Computed values

We ran GGA-PBE on Rb2Tl3Hf2F13 in C2/m and found that its net magnetic moment μ is 0.00 μB/atom. When Na2PtO2F2 in Pbam is calculated with r2SCAN meta-GGA, the net magnetic moment μ is 0.00 μB/atom. When NaLuO2 in P4/mmm is calculated with r2SCAN meta-GGA, the net magnetic moment μ is 0.00 μB/atom. We ran r2SCAN+U on Li10Fe9O19 in P-1 and found that its net magnetic moment μ is 0.11 μB/atom.